DFT results

Q: What does r²SCAN give for a neutral Sc interstitial in Sc6PtTe2 [P31m] (27-atom cell)?
A: The greatest distance moved by any host atom is 1.093 Å.

Q: What does r²SCAN give for neutral Li in an interstitial position (Li<sub>i</sub>) in ordered CdSe<sub>0.125</sub>Te<sub>0.875</sub> [Fmm2] (32-atom host supercell)?
A: The greatest distance moved by any host atom is 0.118 Å.